Calculated properties

1. MgCd2Zn3Te6 [Cm, monoclinic], neutral magnesium-on-zinc antisite defect (Mg_Zn) (site 1 of 3), 36 atoms/cell: HSE06 calculated largest eigenvalue gap in the neighborhood of the Fermi level 1.986 eV, calculated HOMO-LUMO gap 1.986 eV
2. K2CuP [Cmcm, orthorhombic]: PBEsol calculated largest eigenvalue gap in the neighborhood of the Fermi level 1.059 eV, calculated HOMO-LUMO gap 1.059 eV